(1 1 0) CaIrB surface (C2/m, #12), d<sub>slab</sub> = 10.9 Å by TASK => electron work function 3.11 eV
(1 1 0) Ti<sub>2</sub>W surface (I4/mmm, #139), d<sub>slab</sub> = 9.0 Å by HSE06 => electron work function 4.71 eV
(1 1 0) Ca<sub>4</sub>AuZn surface (P4/mmm, #123), d<sub>slab</sub> = 10.3 Å by GGA-PBEsol => electron work function 2.95 eV
(1 0 1) ZrRh<sub>5</sub>Al<sub>4</sub> surface (P4/mmm, #123), d<sub>slab</sub> = 8.7 Å by LDA => electron work function 4.20 eV
Cr<sub>2</sub>Pt<sub>6</sub>B, film, in (111) orientation,, thickness t ≈ 14 Å (ordered-cell indices), Mo substitution at the outermost Cr sites by HSE06 => electron work function 5.56 eV
La3FeC3 (Cmcm), (110) surface, 13.4 Å film by r²SCAN (remark: doubtful) => electron work function 2.53 eV
(10-10) WMoC surface (P-3m1, #164), d<sub>slab</sub> = 7.9 Å by r²SCAN+SOC => electron work function 3.85 eV
(1 0 0) Ni<sub>3</sub>In surface (I4/mmm, #139), d<sub>slab</sub> = 3.8 Å by BEEF-vdW => electron work function 4.66 eV